Si at the Σ5 (001) twist grain boundary in bcc Mo, ground-state solute position, one solute per 0.99 nm² of boundary by r2SCAN meta-GGA → shortest Si-Mo distance from the solute 2.53 angstrom, q<sub>Bader</sub> of the Si solute -0.60 e, Voronoi volume V<sub>V</sub> of solute Si 14.8 Å^3